DFT results

With r2SCAN with HSE06 band edges, we obtain for NbAl3 on ZnSe(110) (remark: this method failed its lab check) an n-type Schottky barrier of 0.29 eV and a p-type Schottky barrier of 2.00 eV.

With r2SCAN+rVV10 with HSE06 band edges, we obtain for P4/mbm Mo3B2(110) on P-3m1 HfS2(0001) (remark: this method failed a lab check: a barrier's change between two metals on one substrate) an n-type Schottky barrier of 0.22 eV and a p-type Schottky barrier of 1.63 eV.

Calculations on I4/mmm Gd2BiO2(001) on P21/m ZrSe3(001) with r2SCAN+rVV10 with HSE06 band edges (remark: this method failed a lab check: a barrier's change between two metals on one substrate; 4f levels left out) yield an n-type Schottky barrier of 0.01 eV and a p-type Schottky barrier of 0.93 eV.

With r2SCAN with hybrid band edges, we obtain for the interface between a-Y0.7Ti0.3O1.65 and GaN (remark: a learned potential made the glass; this method failed a lab check: barrier for electrons) a conduction band discontinuity (insulator relative to the semiconductor) of 1.311 eV.